DFT results

Q: What does r²SCAN+rVV10 give for F-43m GaAs (110) deposited on Fm-3m CaSe (100), coincidence cell 2?
A: The interface separation energy is 0.547 J/m^2, the minimum interfacial distance is 2.69 Å and the interface dipole potential step ΔV is 1.25 eV.

Task: estimate the r²SCAN+rVV10 result for I4/mmm Gd<sub>2</sub>BiO<sub>2</sub> (001) deposited on R-3c Zr<sub>3</sub>O (10-11).
Answer: interface separation energy 2.76 J/m^2, minimum interfacial distance 2.92 Å and contact potential difference V<sub>CPD</sub> 1.78 eV

Q: What does r²SCAN+rVV10 give for Fm-3m CoSi<sub>2</sub> (110) deposited on Cmcm NaAlF<sub>4</sub> (010), coincidence cell 2?
A: The minimum interfacial distance is 2.94 Å and the interface dipole potential step ΔV is 0.497 eV.

Task: estimate the HSE06 + SOC result for a Zn<sub>0.6875</sub>Cd<sub>0.3125</sub>Se/Zn<sub>0.8125</sub>Cd<sub>0.1875</sub>Se<sub>0.875</sub>Te<sub>0.125</sub> heterostructure, (001) orientation, at the in-plane lattice constant of Zn<sub>0.75</sub>Cd<sub>0.25</sub>Se.
Answer: barrier height for electrons going from Zn<sub>0.6875</sub>Cd<sub>0.3125</sub>Se to Zn<sub>0.8125</sub>Cd<sub>0.1875</sub>Se<sub>0.875</sub>Te<sub>0.125</sub> 0.144 eV, barrier height for holes going from Zn<sub>0.6875</sub>Cd<sub>0.3125</sub>Se to Zn<sub>0.8125</sub>Cd<sub>0.1875</sub>Se<sub>0.875</sub>Te<sub>0.125</sub> -0.227 eV, theoretical bandgap of Zn<sub>0.6875</sub>Cd<sub>0.3125</sub>Se 1.91 eV and theoretical bandgap of Zn<sub>0.8125</sub>Cd<sub>0.1875</sub>Se<sub>0.875</sub>Te<sub>0.125</sub> 1.83 eV

Task: estimate the r²SCAN+rVV10 result for Fm-3m Cu(100) on Fm-3m LiF(100) (remark: this method failed a lab check: work of separation).
Answer: interface separation energy 0.383 J/m^2

Q: What does HSE06 + SOC give for a Ge/AlAs<sub>0.875</sub>P<sub>0.125</sub> heterostructure, (110) orientation, at the in-plane lattice constant of Ge?
A: The barrier height for holes going from Ge to AlAs<sub>0.875</sub>P<sub>0.125</sub> is 1.31 eV, the theoretical bandgap of Ge is 0.716 eV and the theoretical bandgap of AlAs<sub>0.875</sub>P<sub>0.125</sub> is 1.99 eV.

Q: What does DFT (r2SCAN) give for MnCo [Pm-3m]?
A: The K<sub>0</sub> is 206 GPa.

Q: What does r²SCAN+rVV10 give for Fm-3m RbI(100) on Fd-3m Si(110), fit 4?
A: The interface separation energy is 0.328 J/m^2, the minimum interfacial distance is 2.66 Å and the interface dipole potential step ΔV is -1.67 eV.

Task: estimate the DFT (r2SCAN) result for the Sr–InGaAs<sub>2</sub> (110) interface.
Answer: interfacial energy σ -2.39 J/m^2

Task: estimate the r²SCAN+rVV10 result for Fm-3m Au (111) deposited on Fm-3m Al (100), coincidence cell 4.
Answer: interface separation energy 2.70 J/m^2, minimum interfacial distance 2.46 Å and contact potential difference V<sub>CPD</sub> 0.858 eV

Q: What does r²SCAN+rVV10 with HSE06 band edges give for a Pnnm RuSb<sub>2</sub> (110)/F-43m SiC (110) junction?
A: The barrier height for holes going from RuSb<sub>2</sub> to SiC is 0.764 eV and the barrier height for electrons going from SiC to RuSb<sub>2</sub> is -0.938 eV.

Q: What does r²SCAN+rVV10 give for Cmcm BaPdS2(110) on P63/mmc WSe2(0001), fit 2?
A: The interface separation energy is 0.368 J/m^2, the minimum interfacial distance is 3.37 Å and the interface dipole potential step ΔV is -0.363 eV.

Task: estimate the r²SCAN+rVV10 with HSE06 band edges result for P2<sub>1</sub>/m TaSe<sub>3</sub> (001) deposited on R-3 CaSnO<sub>3</sub> (0001) (remark: this method failed a lab check: a barrier's change between two metals on one substrate).
Answer: n-type barrier height 3.84 eV and p-type barrier height 0.968 eV

Task: estimate the r²SCAN+rVV10 result for Fm-3m NbC (100) deposited on Fm-3m ZrN (100).
Answer: interface separation energy 3.75 J/m^2, minimum interfacial distance 2.23 Å and contact potential difference V<sub>CPD</sub> 1.60 eV

Q: What does r²SCAN+rVV10 with HSE06 band edges give for Cmc21 Gd3GaO6(110) on Cmc21 Si2N2O(110) (remark: 4f levels left out)?
A: The barrier height for holes going from Gd<sub>3</sub>GaO<sub>6</sub> to Si<sub>2</sub>N<sub>2</sub>O is -0.512 eV and the barrier height for electrons going from Si<sub>2</sub>N<sub>2</sub>O to Gd<sub>3</sub>GaO<sub>6</sub> is -1.84 eV.

Task: estimate the DFT (r2SCAN) result for the Sn–AlAs (001) interface.
Answer: interfacial energy σ 0.532 J/m^2

Q: What does HSE06 with r²SCAN's spin-orbit shift give for the 2D heterostructure PbO/SnSb<sub>2</sub>Te<sub>4</sub>?
A: The theoretical bandgap of SnSb<sub>2</sub>Te<sub>4</sub> is 0.585 eV and the theoretical bandgap of PbO is 3.56 eV.

Task: estimate the r²SCAN with HSE06 band edges result for the RhGe–AlP (001) interface (remark: this method failed a lab check: a barrier's change between two contacts on one III–V crystal; this method failed a lab check: a barrier's change between two nitrides or other such compounds on Si or Ge).
Answer: n-type barrier height 0.756 eV and p-type barrier height 1.50 eV

Q: What does r²SCAN+rVV10 give for the 2D heterostructure MoS<sub>2</sub>/BiTeCl?
A: The adhesion energy is 12.3 meV/Å², the interfacial distance is 3.30 Å and the potential step due to the interface dipole is 0.0275 eV.

Task: estimate the r²SCAN+rVV10 result for C2/c Cu6Sn5(110) on R-3m RbSmS2(10-11).
Answer: minimum interfacial distance 2.23 Å and interface dipole potential step ΔV 1.82 eV

Q: What does r²SCAN+rVV10 give for Pnma BaI<sub>2</sub> (001) deposited on P-31m SrSb<sub>2</sub>O<sub>6</sub> (11-20), coincidence cell 4?
A: The interface separation energy is 0.666 J/m^2, the minimum interfacial distance is 2.66 Å and the interface dipole potential step ΔV is -0.301 eV.

Task: estimate the r²SCAN+rVV10 result for barium tritelluride [P-42<sub>1</sub>m].
Answer: total magnetic moment per atom 0.00 μB/atom

Task: estimate the DFT (r2SCAN) result for rock salt strontium monoxide.
Answer: theoretical density 5.01 g/cm3, ΔE vs. competing phases -831 meV per atom and cohesion energy 5.28 eV/atom
As measured, it has a density of 5.04 g/cm³ and a cohesive energy of 240 kcal/mol.

Task: estimate the r²SCAN+rVV10 result for Fm-3m ScB<sub>12</sub> (111) deposited on Pnma SnS (100).
Answer: minimum interfacial distance 1.94 Å and interface dipole potential step ΔV 1.40 eV